compound	symmetry	system	method	remark	average electron effective mass [m₀]
SrPbZr2O6	Pmm2	-	GGA-PBEsol	doubtful	1.27
tetragonal Ag₂KPS₄	I4̄2m	biaxial ε∥ = +1%, (100) plane	GLLB-SC	-	0.26